Calculated properties

Compound	Space group	Functional	Net magnetic moment [μB/atom]
Na2Mg2Zr6Al2N3	P-3m1	r2SCAN meta-GGA	0.0
SrCoAl4	Pmma	DFT (PBEsol)	0.0
KLiTh2O5	I4/mcm	r2SCAN meta-GGA	0.0
Ni34Zn12N11	Amm2	r2SCAN meta-GGA	0.0
Al(NH3)PO4	P3	r²SCAN+D4	0.0
Cs2HgSnSe4	P2/c	r²SCAN+rVV10	0.0
Co5Pt7	Cm	r2SCAN meta-GGA	1.0
CrSb2O6	C2/c	r²SCAN+U	0.0